Computed values

formula & symmetry & case & theory & remark & result & experiment \\
\hline
CaZn$_{2}$O$_{3}$ & #71 & external pressure of 15 GPa & B3LYP & - & computed electronic band gap 3.65 eV & - \\
Kr & Fm-3m & at 2 GPa & r2SCAN & - & computed lowest direct band-gap energy E$_{dir}$ 8.181 eV & Kr (solid, Fm-3m) at ambient pressure: band gap = 11.7 eV (from Wannier series limit, n=2 and 3 lines, optical exciton series) \\
Rb$_{2}$LiNF$_{6}$ & #225 & - & LDA & - & E$_{form}$ -1.85 eV per atom & - \\
VPbO$_{2}$ & #166 & - & mBEEF & - & density of states within about 0.2 eV of the Fermi energy 0.982 states/eV per atom; ⟨v$_{F}$⟩ 1.965 10⁵ m/s; spin polarization P close to the Fermi level 92.67 %; largest atomic spin magnetic moment 1.885 μB & - \\
WNi$_{3}$ & #194 & - & MS1 & doubtful: it includes the strain energy of another functional's geometry & E$_{form}$ 0.00 eV per atom & - \\
NbSeS & #164 & P-3m1-ordered, unlike-pair fraction 12% & PBEsol+DMFT & - & largest persistent d-electron local moment in the paramagnet 0.155 μB; largest instantaneous d-electron local moment 1.706 μB; quasi-particle mass in units of the bare band mass 1.118 & - \\
C$_{6}$H$_{6}$BIO$_{2}$ & #2 & - & PBEsol+D3 & doubtful & hole conductivity effective mass (directional harmonic mean) 4.591 m0 & - \\
HfTaCoSi2 & I-4m2 & - & HSE06 & - & density of states within about 0.2 eV of the Fermi energy 0.391 states/eV per atom; spin polarization P close to the Fermi level 30.94 %; largest atomic spin magnetic moment 1.924 μB & - \\
Rb$_{4}$MoS$_{4}$ & #215 & - & AM05 & - & net magnetization 0.22 Bohr magnetons per atom & - \\
Hg$_{3}$Zn$_{4}$Te$_{7}$ & #160 & R3m-ordered, unlike-pair fraction 14% & r2SCAN & - & volumetric mass density 6.617 g/cc; average nearest-neighbor distance 2.707 Å; cell length a 4.456 Å; lattice parameter c 76.90 Å & - \\
SiMnSe$_{4}$ & #12 & -0.5% (100) biaxial strain & rVV10 & - & maximum first-shell bond length around selenium 2.505 Å; ε$_{zz}$ (z normal to the (100) plane) 0.752 % & - \\
KLaHfTiO$_{6}$ & #216 & - & DD-r2SCANH & - & computed electronic band gap 4.52 eV & - \\
NiBi$_{2}$O$_{6}$ & #136 & ferromagnetic configuration & BEEF-vdW & doubtful: it includes the strain energy of another functional's geometry & E$_{form}$ -0.82 eV per atom & - \\
ScPtCuTl & #216 & - & HSE06 & - & computed electronic band gap 0.00 eV & - \\
ordered In$_{0.8}$Ga$_{0.2}$As & #166 & - & BLYP & doubtful & density of states within about 0.2 eV of the Fermi energy 0.546 states/eV per atom & - \\
Y$_{2}$O$_{2}$Te & #139 & +2% (110) biaxial strain & DD-PBE0 & - & computed lowest direct band-gap energy E$_{dir}$ 3.054 eV & - \\
ordered SnSe$_{0.25}$S$_{0.75}$Te & #8 & [010]–[100] shear strain: +2.4% & r2SCAN+D3(BJ) & - & density of states within about 0.4 eV of the Fermi energy 0.175 states/eV per atom; strain-induced change in total energy 0.474 meV atom⁻¹; shear stress σ$_{s}$ 0.223 GPa & - \\
KLuO2 & P63/mmc & - & PBEsol & - & bulk modulus B$_{0}$ 93 GPa & - \\
Ag5Cd4 & I4/mmm & - & PET-OMAD-S (machine-learned potential) & - & frequency of the lowest Γ-point optical mode (negative values denote imaginary frequencies) 77.72 1/cm & - \\
BaGe$_{2}$ & #191 & - & rev-vdW-DF2 & doubtful & ⟨v$_{F}$⟩ 5.419 10⁵ m/s & - \\
SnMoS$_{2}$Se$_{2}$ & #6 & external pressure of 4 GPa & BEEF-vdW & - & computed electronic band gap 0.00 eV & - \\
ordered In$_{0.75}$Ga$_{0.25}$As & #139 & -0.8% (001) biaxial strain & PET-OMat-S (machine-learned potential) & - & average volume per atom 22.6 Å^3/atom & - \\
Ag$_{2}$TiS$_{2}$Te & #36 & - & MACE-MPA-0 (machine-learned potential) & - & bulk modulus B$_{0}$ 33 GPa & - \\
LiB & #194 & - & LDA & doubtful & ⟨v$_{F}$⟩ 5.375 10⁵ m/s & - \\